DFT (r2SCAN) predicts that B bound to the C vacancy in ZrC in Fm-3m (B coordinated by 6 Zr) has a B LVM energy (lowest of 3 modes, fixed host) of 69 meV, a second-lowest of the three local vibrational mode energies of B (host atoms fixed) of 69 meV and a highest of the three localised-mode energies of boron (frozen host) of 69 meV. DFT (r2SCAN) predicts that B bound to the Ru vacancy in RuO2 in P42/mnm (B coordinated by 3 O) (remark: run without spin, though r2SCAN would give the crystal moments) has a B LVM energy (lowest of 3 modes, fixed host) of 73 meV, a second-lowest of the three local vibrational mode energies of B (host atoms fixed) of 117 meV and a highest of the three localised-mode energies of boron (frozen host) of 125 meV. DFT (r2SCAN) gives B bound to the Al vacancy in Ti2AlN in P63/mmc (B coordination: 6 Al + 6 Ti) a B LVM energy (lowest of 3 modes, fixed host) of 17 meV, a second-lowest of the three local vibrational mode energies of B (host atoms fixed) of 19 meV and a highest of the three localised-mode energies of boron (frozen host) of 34 meV.